formula, space group, method, volume [Å^3/atom]
InAsO4, Cmcm, DFT-PBE, 13.8